DFT results

According to PBEsol, Si: silicon with 1 Na added and 3 Si removed, in charge state −1, structure 7e6770 has an energy relative to the initial configuration of -2.16 eV.